DFT results

compound & case & theory & remark & result \\
\hline
free-standing HfO$_{2}$ slab (parent phase: tetragonal P42/nmc, orientation: (112), cation layers: 8) & hkl in the 3.6 × 3.6 × 5.2 Å cell setting, NH-for-O substitution at 3 per 36 Å² on each face & r2SCAN on r2SCAN+rVV10 geometries & not checked against measurements; sensitive to the arrangement of H & magnitude of the difference between its faces' vacuum levels 0.00 eV \\
clean (101)-oriented anatase-type TiO$_{2}$ surface & surface Ti atom (bonded to 4 O, and to F of the adsorbate; 0.8 Å below the adsorbate-free surface's top heavy atom) beside reacted MoF6 (split into F5Mo (on O and Ti) and F (on Ti)), coverage 0.86 × 10¹⁴ cm⁻² & HSE06 ΔSCF on r2SCAN+rVV10 geometries & its lab check passed, but had no case like this; its calibration, in a metal, may not carry over; other products may be lower; less sure, as electrons probably drifted into a level that the hole pulls down; less sure for a transition metal in a compound & core-level Ti 2p3/2 binding energy (from the vacuum level of the adsorbate-free surface, calibrated to one measured line) 463.83 eV \\
reaction Ta((CH3)3CN)(N(CH3)2)3(g) + 3/2 [Al(N(CH3)2)3]2(g) → Al3Ta(s) + CH3C(CH2)CH3(g) + 13/2 HN(CH3)2(g) + 9/2 CH3NCH2(g) + 2 HCN(g) + 3/2 H2(g) & - & optB88-vdW//rev-vdW-DF2 & this method missed its lab check, putting depositions too far uphill & electronic reaction energy 15.91 eV; reaction free energy with each gas at 1 bar (200 °C) 4.83 eV; reaction free energy with each gas at 1 bar (300 °C) 2.75 eV; reaction free energy with each gas at 1 bar (400 °C) 0.68 eV \\
adsorbed CCHCH(C)O on Ir(211) & - & RPBE//rev-vdW-DF2 & the same calculation in rev-vdW-DF2 missed its lab check & formation energy (against CH4(g), H2O(g) and H2(g)) 6.52 eV \\
wurtzite Al0.75Sc0.25N with Mg on 2.08% of the cation sites and Hf on 2.08% of the cation sites & stress-free, one quasi-random Al34Sc12HfMgN48 cell & r2SCAN+rVV10 & - & density 3.554 g/cm³; effective polar phonon frequency (perpendicular to c) 620 cm-1; effective polar phonon frequency (along c) 509 cm-1 \\
gas-phase dissociation Ir(CO)(CNMe)⁺ → Ir(CNMe)⁺ + CO & CNMe: methyl isocyanide & ωB97M-V//ωB97X-D3(BJ) & not checked against measurements; a ground state's spin is unsure; the ion may have a lower form & dissociation energy at 0 K 1.86 eV \\
single Pt adatom on a free-standing pristine GaSe monolayer & - & HSE06+rVV10 on r2SCAN+rVV10 geometries & the same calculation in r2SCAN+rVV10 missed its lab check & binding energy (at its deepest site, against the free atom, positive if bound) 5.28 eV; energy relative to the free atom (at the transition state for passing through) -3.12 eV \\
a stack of MoS2, MoS2 and WS2 (bottom to top) in AbA BaB AcA stacking & sites lettered from the bottom, anions in capitals, strained to a common lattice & DFT (LDA) & not checked against measurements & lattice constant 3.124 Å; electrostatic potential step (vacuum above minus below) -39.3 mV; out-of-plane 2D polarization (positive upward) -0.348 pC/m \\
amorphous mixed oxide of indium, gallium and zinc in the atomic proportions 4:2:3 & 10 non-hydroxyl O atoms (those within 4 Å of the defect) at interstitial H (charge +1; as a hydroxyl; nearest metals Zn at 2.4 Å, In at 2.5 Å, Zn at 2.6 Å, In at 2.7 Å and Ga at 3.0 Å) & DFT-r2SCAN & not checked against measurements; a learned potential made the glass; without the cell's charged background, about 0.2 eV higher per unit of positive charge & mean initial-state O 1s binding-energy shift (relative to the same atoms without the defect) 0.17 eV \\
surface reaction CH$_{3}$OH(ads) + F(ads) → CH$_{3}$O(ads) + HF(ads) on Mo(110) bearing 7.1 preadsorbed F per nm² & lateral cell area: 1.12 nm² & harmonic transition-state theory on optB88-vdW//rev-vdW-DF2 & the same calculation in rev-vdW-DF2 missed its lab check on clean surfaces' barriers; the layer rearranges into a higher form than its reference, and a lower one may exist; an adsorbed state may be short-lived & log10 of the backward rate constant in s⁻¹ (300 °C, per site at unit coverages) 11.0 \\
adsorbed CCHCHCHCCH$_{2}$CH$_{2}$CHO on Rh(111) & - & rev-vdW-DF2 & some starts fell apart, so it may be short-lived & net Bader charge on the adsorbate -0.92 e; work function change on adsorption (one adsorbate per 1.01 nm²) -1.03 eV; highest harmonic wavenumber of the adsorbate 3054 cm-1 \\
Pt_5 cluster adsorbed on Ag(111) & lowest-energy structure found, unreacted with the surface & DFT-PBEsol & the same calculation in r2SCAN+rVV10 missed its lab check; a larger cell may hold a lower, longer shape; rests on an intact structure that is metastable against reacting with the surface; the program warned about an electronic state & binding energy per atom against free atoms (positive if bound) 5.12 eV \\